Calculated properties

Formula  Symmetry  System  Functional  Remark  Electron affinity (semilocal DFT) [eV]  Ionization potential (semilocal DFT) [eV]
trigonal Ca-Mg-Bi compound CaMg2Bi2  P-3m1  (10-11) facet  r²SCAN+rVV10  -  2.69  3.74
BiSb3Te6  Pmc21  (001) surface  r²SCAN+rVV10  from the mean of two unlike faces; the crystal distorts in a learned potential  4.18  4.81
monoclinic BiWSbO6  C2  (100) facet  r²SCAN+rVV10  a learned potential puts a cut that couldn't be used 0.12 J/m² lower  5.39  7.07
cubic thulium titanate  Fd-3m  (110) facet  r2SCAN meta-GGA  4f levels left out  3.19  6.39
Zn2GeO4  R-3  (11-20) surface  r2SCAN meta-GGA  about 0.8 eV less on a face of like energy  5.43  8.15
manganotapiolite (manganese tantalate)  -  (110) facet  r²SCAN+U+rVV10  -  4.45  6.70
tetragonal K3Mg2F7 (potassium magnesium fluoride)  I4/mmm  (001) facet  r²SCAN+rVV10  -  -0.74  6.93
rhombohedral SbSiTe3  R-3  (0001) facet  r²SCAN+rVV10  -  4.01  4.72